Simulation summary

When Sr2PtO2F2 (I4/mmm) is calculated with r2SCAN, the density of states within about 0.2 eV of the Fermi level is 0.359 states/eV per atom.